Simulation summary

Ag6As2O6SeS (R3) by GGA-PBEsol (remark: without LO-TO splitting) → highest zone-center phonon frequency 1009 cm-1
GaAlNAs (#9) by GGA-PBEsol (remark: without LO-TO splitting) → highest zone-center phonon frequency 652 cm-1
GePb2Si2C4Sn (#1), [001] axis strained by +1%, remaining dimensions unchanged by GGA-PBEsol (remark: without LO-TO splitting) → highest zone-center phonon frequency 723 cm-1
HgZn4SeTe4 (#8) by Stillinger-Weber (force field) (remark: without LO-TO splitting) → highest zone-center phonon frequency 304 cm-1
HfMoSi2C4 (#156) by SevenNet-l3i5 (machine-learned potential) (remark: without LO-TO splitting) → highest zone-center phonon frequency 843 cm-1
Ca6PtAg (#38), [010] axis strained uniaxially by +0.75% by PET-OMAD-S (machine-learned potential) (remark: without LO-TO splitting) → highest zone-center phonon frequency 195 cm-1
Rh4Pt (I4/m) by MACE-MPA-0 (machine-learned potential) (remark: without LO-TO splitting) → highest zone-center phonon frequency 191 cm-1
Hf3ZrC (Pm-3m) by GGA-PBEsol (remark: without LO-TO splitting) → highest zone-center phonon frequency 512 cm-1